Simulation summary

With rev-vdW-DF2, we obtain for atomic H adsorbed on bare W(110) (coverage 0.88 per nm²) a shortest H-W bond length between adsorbate and surface of 1.92 Å.

With RPBE, we obtain for atomic H adsorbed on bare WC(0001), ending in W (coverage 1.14 per nm²) a shortest H-W bond length between adsorbate and surface of 1.99 Å.